Calculated properties

compound  space group  case  theory  remark  result
PdPt3Si8  C2/m, monoclinic  -  r²SCAN  doubtful: the k-mesh, or the interpolation on it, may be too coarse  DOS within ~0.4 eV of EF 0.308 states/eV per atom
NbAlC  P4/nmm  neutral Nb vacancy, 48-atom cell  HSE06  -  DOS within ~0.4 eV of EF 0.365 states/eV per atom
Ti2NbMo5  I4/mmm, tetragonal  neutral V_Mo center (next to 2 Mo, 2 Nb and 4 Ti), 32-atom simulation cell  r²SCAN  -  DOS within ~0.4 eV of EF 1.001 states/eV per atom
Ti2ZnN  P6_3/mmc, hexagonal  -  HISS  -  DOS within ~0.4 eV of EF 0.341 states/eV per atom
Hf2NbAl  P4/mmm, tetragonal  neutral Nb_Hf center, 32-atom simulation cell  r²SCAN+rVV10  -  DOS within ~0.4 eV of EF 0.869 states/eV per atom
Pt5LiAg2  Fmmm  -  PBEsol  doubtful: it relaxed to a cell whose proportions differ from the given one's by over 8%  DOS within ~0.4 eV of EF 0.612 states/eV per atom
VNi3Se4  P-43m, cubic  neutral Vac_Se center, 32-atom simulation cell  HSE06  -  DOS within ~0.4 eV of EF 0.539 states/eV per atom
Hf3Ge2  P4/mbm, tetragonal  Sb_Ge center, 1 out of 12  r²SCAN+SOC  -  DOS within ~0.4 eV of EF 0.587 states/eV per atom
Sr3TiFe2O9  P-3m1  neutral Sr vacancy (site 2 of 2), 45-atom cell  r²SCAN+rVV10  -  DOS within ~0.4 eV of EF 0.126 states/eV per atom; spin polarization ratio near the Fermi energy 13.28 %; net μ_spin per cell 22 μB; maximum site-projected spin moment 3.724 μB
TiMoC  R3m, rhombohedral  Nb_Mo center (site 2 of 2), 1 out of 8  MS-PBEl  -  DOS within ~0.4 eV of EF 0.738 states/eV per atom
C11b Cr2Al  I4/mmm  Be substituting for Al, 1 in 9  OFR2  -  DOS within ~0.4 eV of EF 0.745 states/eV per atom
β-SrSi2  I41/amd  -  SOGGA  -  DOS within ~0.4 eV of EF 0.302 states/eV per atom
MgZrPdCu  F-43m, cubic  neutral Mg_Pd center, 32-atom simulation cell  HSE06  -  DOS within ~0.4 eV of EF 0.533 states/eV per atom
TaRhZn2  Cmm2, orthorhombic  -  LDA  -  DOS within ~0.4 eV of EF 0.462 states/eV per atom
Pd3Te  I-4, tetragonal  -  HSE06  -  DOS within ~0.4 eV of EF 0.289 states/eV per atom
La6In2CO  Fm-3m, cubic  -  BEEF-vdW  -  DOS within ~0.4 eV of EF 0.644 states/eV per atom
HfTiIr4Ga2  Cmmm, orthorhombic  -  WC  -  DOS within ~0.4 eV of EF 0.261 states/eV per atom
Pd3NiSe4  P4_2/m, tetragonal  -  PBEsol  doubtful: the average over energy may be far from the value at the Fermi level itself, and can even change the other way  DOS within ~0.4 eV of EF 0.524 states/eV per atom
Y5Co2Pt  Fmmm, orthorhombic  -  optB88-vdW  -  DOS within ~0.4 eV of EF 0.932 states/eV per atom
Ca5NbN4F2  Amm2, orthorhombic  neutral V_F center, 36-atom simulation cell  r²SCAN  -  DOS within ~0.4 eV of EF 0.096 states/eV per atom
Sr2PdIn2Sn4  I4/mmm, tetragonal  neutral In_Sn center, 36-atom simulation cell  BEEF-vdW  -  DOS within ~0.4 eV of EF 0.480 states/eV per atom
MgLa2NbO6  R-3, rhombohedral  N_O center, 1 out of 18  r²SCAN  -  DOS within ~0.4 eV of EF 0.220 states/eV per atom
YAlSn2  P4/mmm, tetragonal  neutral Al_i center, 32-atom simulation cell  PBEsol  -  DOS within ~0.4 eV of EF 0.418 states/eV per atom
La3CoAl3Sn2  P31m, trigonal  neutral Co_La center, 27-atom simulation cell  optB88-vdW  -  DOS within ~0.4 eV of EF 0.622 states/eV per atom; spin polarization ratio near the Fermi energy -9.42 %; net μ_spin per cell 2.035 μB; maximum site-projected spin moment 1.529 μB
Hf3NbTi2C6  C2/m, monoclinic  neutral V_Ti center, 24-atom simulation cell  r²SCAN+SOC  -  DOS within ~0.4 eV of EF 0.290 states/eV per atom
Y2Pt4Ge3Si  P-4m2, tetragonal  neutral Ge_i center, 30-atom simulation cell  r²SCAN+D3(BJ)-ATM  -  DOS within ~0.4 eV of EF 0.335 states/eV per atom
CaScZn4  F-43m, cubic  Hg_Zn center, 1 out of 16  HSE12s  -  DOS within ~0.4 eV of EF 0.439 states/eV per atom
NiAg7  Fm-3m, cubic  Cu_Ag center (next to 12 Ag), 1 out of 28  PBEsol  doubtful  DOS within ~0.4 eV of EF 0.373 states/eV per atom
CaIn5O8  F-43m, cubic  Sn_In center (4-fold site), 1 out of 20  optB88-vdW  -  DOS within ~0.4 eV of EF 0.079 states/eV per atom
Ta2W4Mo  R-3m  Mn substituting for W (next to 3 Mo, 4 Ta and 7 W), 1 in 16  HSE06  -  DOS within ~0.4 eV of EF 0.313 states/eV per atom
SnPt3Se8  P-3m1, trigonal  -  optB88-vdW  -  DOS within ~0.4 eV of EF 0.192 states/eV per atom
ScRuPtSn  I-4m2, tetragonal  Ge_Sn center, 1 out of 8  TPSS  -  DOS within ~0.4 eV of EF 0.291 states/eV per atom